PHBr⁺ + Br + 2e⁻ channel in electron ionization of gaseous PHBr₂ by CCSD(T)//ωB97X-D3(BJ) (remark: not checked against measurements) -> thermodynamic energy threshold E_thr at 0 K 11.50 eV
hexagonal Ru (space group P6₃/mmc), fully relaxed (101̄0)[1̄21̄0] shear deformation by r²SCAN (remark: not checked against measurements; approximate; only a few wavevectors were tested) -> σ_true at first loss of stability (by phonon softening) 20.0 GPa, shear strain (engineering) at the first loss of stability 11.5 %
wurtzite GaN doped with 8.33% B on the cation sites, unstressed, disorder represented by a single Ga₄₄B₄N₄₈ quasirandom cell by r²SCAN+rVV10 (remark: not checked against measurements) -> lattice parameter a 3.125 Å, c-axis length 5.093 Å
a-HfO₂/a-InGaZnO₄ stack, O atom (bonded to 2 Zn at 1.85 to 1.87 Å and 1 In at 2.01 Å; 3.8 Å from the defect's centre; at the interface) at an O vacancy with added F (charge +1; 0.8 Å into the amorphous InGaZnO4 from the interface) in a stack by r²SCAN ΔSCF on HSE06 geometries (remark: atoms' shifts narrowly missed their lab check; one small model of the interface; includes a wider rearrangement of the stack; atoms move off their sites) -> defect-induced shift in the O 1s binding energy of the same atom 0.51 eV
protonolysis reaction NbF₅ + CH₃CH(CH₃)OH → Nb(CH₃CH(CH₃)O)F₄ + HF in the gas phase by PBE0-D3(BJ)//ωB97X-D3(BJ) (remark: the same calculation in ωB97M-V missed its lab check on transition metals' reaction enthalpies) -> ΔrH(298 K) -5.3 kJ mol⁻¹
a Si dangling bond (backed by two Ge and one O) near the interface of HfO2/SiO2 on Si0.75Ge0.25(001) strained to Si, 0.4 Å into the Si0.75Ge0.25 from interface 4, the lower (001) face of Si0.75Ge0.25 against SiO2, total charge 0, reaction: Si• + H2 → Si-H + H by RPBE (remark: one path at one site in one model; the released atom ends up bonded, not free; the same calculation in HSE06 missed its lab check) -> energy of the initial state with respect to the neutral dangling bond plus free H₂ 0.08 eV, saddle-point energy relative to the neutral dangling bond and H₂ at infinite separation 1.13 eV, reaction energy referenced to isolated reactants, with the products fully separated 1.10 eV
titanium-doped tetragonal-phase Hf₀.₅Zr₀.₅O₂ (P42/nmc), doping level 6.25% of cation sites, lattice-matched to the polar phase's (111) plane under 0% biaxial strain, own minimum-energy orientation, cation disorder from a single Hf₁₅Zr₁₅Ti₂O₆₄ SQS by r²SCAN (remark: the same calculation in r2SCAN+rVV10 missed its lab check) -> relative energy with respect to the ferroelectric Pca2_1 film 35.6 meV per formula unit
monoclinic InGaZnO₄ (space group P2/m), Os_{Ga}, cation-ordered structure, lowest-energy configuration for each charge state by r²SCAN (remark: the supercell may bias an open shell's anisotropy; not checked against measurements) -> lowest of the three principal elastic dipole components, charge +3, Fermi level pinned to the VBM (positive = lattice dilation) 10.0 eV, second-largest principal value of the elastic dipole tensor Pij at q = +3 with the Fermi level at the valence band edge (positive sign for expansion) 14.6 eV, maximum eigenvalue of the elastic dipole tensor Pij for q = +3 and EF = E_VBM (positive = expansive) 24.2 eV